DFT results

Within transition-state theory on HSE06-D3(BJ)//r²SCAN+rVV10, the reaction Mo(CO)6 → Mo(CO)5* + CO at a full inhibitor layer of 2,2,6,6-tetramethyl-3,5-heptanedione (enol) (bound by Hthd + OH* → C11H19O2* + H2O; 1.4 per nm²), less one molecule per cell, on amorphous SiO2 with 4.1 OH per nm² (1.45 nm² cell, gas at 10 Pa) (remark: not checked against measurements; from a constrained structure, not a true saddle; one patch of a glass that a learned potential made; the slab has a lower form; with estimated vibrations) is found to have a log10(r_net / s⁻¹) per site at 150 °C, competing reactions neglected of -8.4, a log10(r_net / s⁻¹) per site at 250 °C, competing reactions neglected of -6.9 and a log10(r_net / s⁻¹) per site at 350 °C, competing reactions neglected of -5.8.

The reaction N-H* + Ru(EtCp)(dmpd) → N-Ru(dmpd)* + EtCpH (Ru(EtCp)(dmpd) = (2,4-dimethylpentadienyl)(ethylcyclopentadienyl)ruthenium) at a full inhibitor layer of acetic acid (bound by AcOH + NH2* → C2H3O2* + NH3; 4.3 per nm²), less one molecule per cell, on a-Si3N4 surface bearing 4.3 NH2 groups and 4.3 NH groups per nm² (1.16 nm² cell, gas at 10 Pa) was studied in transition-state theory on optB88-vdW//r²SCAN+rVV10 (remark: not checked against measurements; a spectator ligand has slipped on or left its metal; its edge-sharing tetrahedra may be unusually reactive; one patch of a glass that a learned potential made; the slab has a lower form; with estimated vibrations), where its log10(r_net / s⁻¹) per site at 150 °C, competing reactions neglected equals -22.2, its log10(r_net / s⁻¹) per site at 250 °C, competing reactions neglected equals -18.4 and its log10(r_net / s⁻¹) per site at 350 °C, competing reactions neglected equals -15.8.